{"compound": "palmierite-type Ba3Nb2O8", "method": "r²SCAN", "modulus of elasticity in shear [GPa]": 27, "modulus of elasticity [GPa]": 73}
{"compound": "Y2SnTe4", "space_group": "R-3m", "method": "r²SCAN+rVV10", "modulus of elasticity in shear [GPa]": 17, "modulus of elasticity [GPa]": 42}